Calculated properties

tetragonal Bi2ClLuO4 (No. 123), -1.5% biaxial (001) strain at constant perpendicular cell length; DFT-PBE; average nearest-neighbor distance ⟨d_NN⟩ 2.380 angstrom; shortest Lu–neighbor distance in the first coordination shell 2.325 angstrom; longest Lu–neighbour distance in the first coordination sphere 2.325 angstrom